Calculated properties

1. alpha-thorium orthosilicate (110) surface, d_slab = 12.6 Å: DFT (PBEsol) E_vac − E_VBM 7.1 eV
2. TiCrH (Amm2), (110) surface, 7.5 Å film: DFT (PBEsol) (remark: doubtful) surface energy σ 2.5 J m-2
3. Ge3Sn3Si2 (Cm, #8): DFT (PBEsol) ΔHf 0.1 eV atom⁻¹
4. Be4MgSSe4 (Imm2, #44), Br_S defect, on 1 of 5 sublattice sites: PBE+D3(BJ) calculated width of the largest electronic gap close to EF 2.993 eV, calculated ε(lowest unoccupied) − ε(highest occupied) 0.000 eV
5. MoMnCo2P2 (Pmn21): DFT (PBE) calculated energy gap 0.0 eV
6. Hg3CdMg2Te6 (C2, #5): DFT (r2SCAN) effective mass of electrons 0.07 m₀
7. MnLi2Na4BrCl7 (Pmm2, #25), dopants far apart: DFT (PBEsol) total magnetization of the cell 9.999 Bohr magnetons, maximum spin magnetic moment on a single atom 4.445 Bohr magnetons
8. GeSi5 (P-1, #2), P_Ge defect, on 1 of 4 sublattice sites: DFT (PBE) (remark: doubtful: it includes the strain energy of another functional's geometry) substitution energy 0.2 eV